DFT results

Calculations on Cs3Ag2Br (#123) (using the Cs3Ag2I cell parameters) with DFT-HSE06 yield a minimum optical phonon frequency ω_min at the Γ point (imaginary modes negative) of 17.89 cm^-1.
Calculations on TaCo5 (Cmmm) with DFT-r2SCAN yield a minimum optical phonon frequency ω_min at the Γ point (imaginary modes negative) of 133.3 cm^-1.
With DFT-PBEsol, we obtain for cubic antiperovskite Ca3AuN a minimum optical phonon frequency ω_min at the Γ point (imaginary modes negative) of 68.57 cm^-1.
Calculations on Ti2MoRu (Fm-3m) with DFT-PBEsol yield a D(E) averaged from about 0.2 eV below to about 0.2 eV above E_F of 0.947 states/eV per atom, a Fermi-surface average of v_F of 4.841 10⁵ m/s, a G_H of 72.96 GPa, an E_VRH of 196.1 GPa, a single-crystal elastic constant C11 of 348.0 GPa and a single-crystal elastic constant C12 of 139.6 GPa.
With r2SCAN+rVV10, we obtain for GeO (germanous oxide) (#44) (remark: without LO-TO splitting) a highest optical phonon frequency at Γ of 643 cm^-1.
In experiments on SbInSe3 (α, orthorhombic), the density is 6.07 g/cm³. With DFT-PBEsol, we obtain for SbInSe3 (#11) a volumetric mass density of 5.899 g/cc, a mean nearest-neighbour distance of 2.728 Å, a lattice constant a of 6.830 Å, a cell length b of 3.987 Å, a cell parameter along the c axis of 9.789 Å and an avg. 1NN shell distance (Se site) of 2.817 Å.
Calculations on Na5LiCl3Br3 (#1) with BEEF-vdW (remark: doubtful: it includes the strain energy of another functional's geometry) yield an E_f of -1.81 eV per atom.
With DFT-PBEsol, we obtain for Ca6Al2O (#12) a lattice constant a of 11.68 Å, a cell length b of 7.071 Å, a cell parameter along the c axis of 7.123 Å, a volumetric mass density of 2.209 g/cc, a mean nearest-neighbour distance of 2.567 Å and an angle between the a and c axes of the conventional cell of 127.5 deg.